DFT results

Compound & Symmetry & Case & Theory & Remark & Result \\
\hline
intermetallic Ni3Cu2Ga & P-3m1 & - & HSE & - & average DOS within approximately ±0.2 eV of the Fermi level 0.258 states/eV per atom \\
intermetallic CoNi2Sn4 & R-3m & - & r²SCAN & - & formation energy per atom -0.06 eV atom⁻¹ \\
hafnium titanium palladium arsenide (Hf2TiPd4As4) & P1 & Zr_Hf (15-fold site), 1 in 6 & HSE12s & - & computed highest occupied to lowest unoccupied eigenvalue gap 0.000 eV \\
Hf4GaSnN2 & P-6m2 & - & r²SCAN+SOC & doubtful: it includes the strain energy of another functional's geometry & formation energy per atom -1.15 eV atom⁻¹ \\
lithium rhodium sulfide (LiRhS2) & P-3m1 & - & r²SCAN & - & electron band mass 0.60 m_0 \\
intermetallic TaRhCoZn & I-4m2 & - & r²SCAN+rVV10 & - & average DOS within approximately ±0.4 eV of the Fermi level 0.368 states/eV per atom \\
scandium uranium cobalt germanide (ScU3Co6Ge2) & P3m1 & - & r²SCAN & doubtful & V/N 14.4 Å³/atom \\
rubidium silver mercury selenide (RbAgHgSe2) & C2/m & - & SevenNet-0 (machine-learned potential) & doubtful: it relaxed to a cell whose proportions differ from the given one's by over 8% & G_Hill 5.92 GPa; aggregate Young's modulus Y (VRH) 16.03 GPa; Poisson's ratio (Hill) 0.354; longitudinal wave velocity of the polycrystalline aggregate 2.163 km/s; polycrystalline shear wave velocity 1.028 km/s; ΘD (elastic) 107.7 K \\
lanthanum rhodium aluminum silicide (LaRhAl4Si2) & P4/mmm & - & GGA-PBEsol & - & average DOS within approximately ±0.4 eV of the Fermi level 0.320 states/eV per atom \\
intermetallic CaAu4Cd2 & I4/mmm & Pd_Au, 1 in 16 & r²SCAN & - & ΔE_sub -0.13 eV \\
H2ILiSe & Pmma & Sb_Se, 1 in 8 & HSE & - & computed highest occupied to lowest unoccupied eigenvalue gap 1.853 eV; total spin moment per cell 1 Bohr magnetons \\
intermetallic HfNb6Mo2 & C2/m & (001)-oriented surface, 9.3 Å film & HISS & - & electron work function 3.55 eV \\
Mo3Re2S10 & Cm & - & rVV10 & - & formation energy per atom -0.73 eV atom⁻¹ \\
intermetallic CuGaSn & R-3m & (10-11)-oriented surface, 11.0 Å film & HSE & - & average DOS within approximately ±0.2 eV of the Fermi level 0.273 states/eV per atom \\
scandium indium selenide (Sc2InSe) & R-3m & Ge_In, 1 in 7 & GGA-PBEsol & - & average DOS within approximately ±0.4 eV of the Fermi level 0.468 states/eV per atom \\
intermetallic TaPt2Ni & Pmmn & (100)-oriented surface, 6.6 Å film & HSEsol+SOC & doubtful: it includes the strain energy of another functional's geometry & specific surface energy 2.44 J/m2 \\